| crystal | system | theory | remark | r_min(Ru-Ru) within the cluster [Å] | min. distance to a surface nitrogen atom [Å] | overall charge state of the cluster from Bader charge analysis [e] | Σm_Hirshfeld over the cluster atoms (spin only) [Bohr magnetons] | adhesion energy of the cluster to the support, without cluster relaxation energy (positive = attractive) [eV] |
|---|---|---|---|---|---|---|---|---|
| a 4-atom Ru cluster on bare AlN(10-10) | lowest heaped or upright form | r2SCAN+rVV10 | its magnetic state differs between methods | 2.24 | 2.17 | -0.48 | 5.9 | 7.40 |